Crystal; Space group; System; Functional; ρ (paramagnetic, DMFT, T = 1500 K) [micro-ohm cm]
Mn₂VGa; Fm3̄m; double counting: fixed, bands: r2scan, kelvin: 1500; r2SCAN+DMFT at 1500 K with a fixed double counting, paramagnetic, with an assumed rate for phonons; 221